DFT results

r²SCAN+U run on orthorhombic BiCoO3 [#62] finished: mass per unit volume = 8.90 g/cc, decomposition energy (negative if stable) = 102 meV atom⁻¹
r²SCAN+rVV10 run on hexagonal GdInO3 [#185] finished: mass per unit volume = 7.45 g/cc, decomposition energy (negative if stable) = -5 meV atom⁻¹, cohesive energy per atom = 5.94 eV atom⁻¹
DFT-r2SCAN run on monoclinic Ca2IrO6Ti [#14] finished: mass per unit volume = 6.13 g/cc, decomposition energy (negative if stable) = 17 meV atom⁻¹, cohesive energy per atom = 5.96 eV atom⁻¹
r²SCAN+rVV10 run on cubic Cd2Hf4N [#227] finished: mass per unit volume = 12.59 g/cc, decomposition energy (negative if stable) = 136 meV atom⁻¹, cohesive energy per atom = 5.42 eV atom⁻¹, N(EF) = 0.59 per eV per atom
DFT-r2SCAN run on hexagonal HfZr [#187] finished: mass per unit volume = 9.77 g/cc, decomposition energy (negative if stable) = 31 meV atom⁻¹, cohesive energy per atom = 6.02 eV atom⁻¹, N(EF) = 0.68 per eV per atom
r²SCAN+rVV10 run on NH4PbBr3 [Pnma] finished: mass per unit volume = 4.52 g/cc, decomposition energy (negative if stable) = 8 meV atom⁻¹, cohesive energy per atom = 3.15 eV atom⁻¹
DFT-r2SCAN run on tetragonal Ba5O2Sb2 [#123] finished: mass per unit volume = 5.27 g/cc, decomposition energy (negative if stable) = 38 meV atom⁻¹, cohesive energy per atom = 4.30 eV atom⁻¹
r²SCAN+rVV10 run on tetragonal Se2Sn [#122] finished: mass per unit volume = 5.02 g/cc, decomposition energy (negative if stable) = 67 meV atom⁻¹, cohesive energy per atom = 3.33 eV atom⁻¹; vs experiment: Se2Sn (P-3m1): cohesive energy 3.03 eV per atom (heats of formation); Se2Sn (trigonal, P-3m1): density 6.01 g/cm³
DFT-r2SCAN run on Sc5BS4 [I4/m] finished: mass per unit volume = 3.50 g/cc, decomposition energy (negative if stable) = 14 meV atom⁻¹, cohesive energy per atom = 5.68 eV atom⁻¹, N(EF) = 0.31 per eV per atom
DFT-r2SCAN run on hexagonal MoN [#194] finished: mass per unit volume = 9.14 g/cc, cohesive energy per atom = 5.71 eV atom⁻¹, N(EF) = 0.34 per eV per atom; vs experiment: MoN (hexagonal): density 9.18 g/cm³ (theoretical (full) density)
DFT-r2SCAN run on LaMoO5 [P21/c] finished: mass per unit volume = 4.56 g/cc, decomposition energy (negative if stable) = 59 meV atom⁻¹, cohesive energy per atom = 6.03 eV atom⁻¹
r²SCAN+rVV10 run on orthorhombic Bi2O6W [#41] finished: mass per unit volume = 9.44 g/cc, decomposition energy (negative if stable) = -49 meV atom⁻¹, cohesive energy per atom = 5.27 eV atom⁻¹; vs experiment: Bi2O6W (Pca21): density 9.5 g/cm³
optB86b-vdW run on monoclinic ScSe6Zr [#6] finished: mass per unit volume = 5.35 g/cc, decomposition energy (negative if stable) = 55 meV atom⁻¹, N(EF) = 0.28 per eV per atom
r²SCAN+rVV10 run on monoclinic GeSnTe2 [#6] finished: mass per unit volume = 6.15 g/cc, decomposition energy (negative if stable) = 34 meV atom⁻¹, cohesive energy per atom = 3.28 eV atom⁻¹
DFT-r2SCAN run on orthorhombic Ga2O4Sr [#62] finished: mass per unit volume = 6.28 g/cc, decomposition energy (negative if stable) = 101 meV atom⁻¹, cohesive energy per atom = 5.05 eV atom⁻¹
r²SCAN+rVV10 run on cubic Cd4SSe3 [#215] finished: mass per unit volume = 5.42 g/cc, decomposition energy (negative if stable) = 5 meV atom⁻¹, cohesive energy per atom = 2.80 eV atom⁻¹
DFT-r2SCAN run on tetragonal Ni2PrSi2 [#139] finished: mass per unit volume = 6.60 g/cc, decomposition energy (negative if stable) = -40 meV atom⁻¹, N(EF) = 0.63 per eV per atom
DFT-PBEsol run on half-Heusler RuSbZr finished: mass per unit volume = 8.47 g/cc, decomposition energy (negative if stable) = 93 meV atom⁻¹, N(EF) = 1.42 per eV per atom
r²SCAN+rVV10 run on Zr3TiN4 [R-3m] finished: mass per unit volume = 6.90 g/cc, decomposition energy (negative if stable) = 48 meV atom⁻¹, cohesive energy per atom = 7.24 eV atom⁻¹, N(EF) = 0.34 per eV per atom
r²SCAN+rVV10 run on monoclinic SeSi4Te3 [#13] finished: mass per unit volume = 5.01 g/cc, decomposition energy (negative if stable) = 384 meV atom⁻¹, cohesive energy per atom = 3.46 eV atom⁻¹, N(EF) = 0.05 per eV per atom
DFT-PBEsol run on hexagonal InY2 [#194] finished: mass per unit volume = 5.95 g/cc, decomposition energy (negative if stable) = -5 meV atom⁻¹, N(EF) = 1.39 per eV per atom
DFT-r2SCAN run on rhombohedral La3Pt2 [#148] finished: mass per unit volume = 9.59 g/cc, decomposition energy (negative if stable) = 11 meV atom⁻¹, cohesive energy per atom = 5.68 eV atom⁻¹, N(EF) = 0.89 per eV per atom
DFT-r2SCAN run on CuIn8(PF6)7F6 [P1] finished: mass per unit volume = 3.48 g/cc, decomposition energy (negative if stable) = 92 meV atom⁻¹, cohesive energy per atom = 3.97 eV atom⁻¹
DFT-r2SCAN run on Zr2SiSb3 [P-4m2] finished: mass per unit volume = 7.18 g/cc, decomposition energy (negative if stable) = 13 meV atom⁻¹, cohesive energy per atom = 4.58 eV atom⁻¹, N(EF) = 0.27 per eV per atom
DFT-HSE06 run on monoclinic Ba3CaCr4O32P8 [#5] finished: mass per unit volume = 3.77 g/cc, decomposition energy (negative if stable) = 47 meV atom⁻¹
DFT-r2SCAN run on tetragonal Ge7Ti4Zn [#119] finished: mass per unit volume = 6.67 g/cc, decomposition energy (negative if stable) = 31 meV atom⁻¹, cohesive energy per atom = 4.36 eV atom⁻¹, N(EF) = 0.37 per eV per atom
r²SCAN+rVV10 run on tetragonal Ag2BaS4Sn [#121] finished: mass per unit volume = 5.07 g/cc, decomposition energy (negative if stable) = 7 meV atom⁻¹, cohesive energy per atom = 3.97 eV atom⁻¹; vs experiment: Ag2BaS4Sn (orthorhombic, I222): density 4.99 g/cm³ (single crystal, X-ray density)
DFT-r2SCAN run on tetragonal Co3P [#82] finished: mass per unit volume = 8.11 g/cc, decomposition energy (negative if stable) = 84 meV atom⁻¹, cohesive energy per atom = 4.65 eV atom⁻¹, N(EF) = 0.56 per eV per atom
DFT-r2SCAN run on monoclinic InIr [#12] finished: mass per unit volume = 14.00 g/cc, decomposition energy (negative if stable) = 81 meV atom⁻¹, cohesive energy per atom = 4.89 eV atom⁻¹, N(EF) = 0.49 per eV per atom
DFT-r2SCAN run on monoclinic AgCO2 [#14] finished: mass per unit volume = 5.18 g/cc, decomposition energy (negative if stable) = 184 meV atom⁻¹, cohesive energy per atom = 4.86 eV atom⁻¹
r²SCAN+rVV10 run on monoclinic As4Mo3Ti [#6] finished: mass per unit volume = 8.08 g/cc, decomposition energy (negative if stable) = 20 meV atom⁻¹, cohesive energy per atom = 4.89 eV atom⁻¹, N(EF) = 0.61 per eV per atom
DFT-r2SCAN run on HfVIr [Imma] finished: mass per unit volume = 14.52 g/cc, decomposition energy (negative if stable) = -6 meV atom⁻¹, cohesive energy per atom = 6.84 eV atom⁻¹, N(EF) = 0.58 per eV per atom